Calculated properties

r²SCAN predicts that Pt₃Tc (space group R3̄m) has a net magnetic moment μ of 0.00 μB/atom. r²SCAN gives Co₅Si (space group Pmmn) a net magnetic moment μ of 1.37 μB/atom. r²SCAN predicts that HfCd₆O₈ (space group Fm3̄m) has a net magnetic moment μ of 0.00 μB/atom. r²SCAN gives Sc₆C₄O (space group C2/m) a net magnetic moment μ of 0.00 μB/atom. GGA-PBEsol predicts that Sc5As2 (space group Cmcm) has a net magnetic moment μ of 0.00 μB/atom. r²SCAN gives LaNiBH (space group P4/nmm) a net magnetic moment μ of 0.00 μB/atom. r²SCAN predicts that Ir₃Te₆S₂ (space group R3̄) (remark: the magnetic order is undecided) has a net magnetic moment μ of 0.08 μB/atom. HSE06+D3 predicts that Mo₂WSe₂S₁₆ (space group P312) has a net magnetic moment μ of 0.00 μB/atom. r²SCAN+rVV10 gives CdHg₈PbTl₂Rb₄S₁₆ (space group P1) a net magnetic moment μ of 0.00 μB/atom. r²SCAN predicts that PbBaSi₃O₉ (space group P6̄c2) has a net magnetic moment μ of 0.00 μB/atom. HSE06 gives AlGaO₃ (space group R32) a net magnetic moment μ of 0.00 μB/atom. r²SCAN gives NaCaSbO4 (space group P21/c) a net magnetic moment μ of 0.00 μB/atom.